{"compound": "CH3CH(CH3)OH(ads) on CH3-precovered Ru(0001) with a CH3 areal density of 5.9 × 10^14 cm⁻²", "system": "cell cross-section 1.02 nm^2", "method": "optB88-vdW//rev-vdW-DF2", "remark": "the same calculation in rev-vdW-DF2 missed its lab check on clean surfaces", "E_ad (negative = bound) [eV]": -0.80, "ΔΔE_ads vs. clean surface (positive = weaker binding) [eV]": 0.16}